Calculated properties

Crystal	Symmetry	Method	Lowest optical phonon frequency at Γ (imaginary shown as negative) [cm^-1]	Orientationally averaged electronic relative permittivity εr,∞	Long-wavelength index of refraction (isotropic average)	Birefringence n∥ − n⊥ relative to the optic axis
ordered Ge0.5Si0.5O2	I41/amd	GGA-PBEsol	-133.5	4.173	2.043	0.006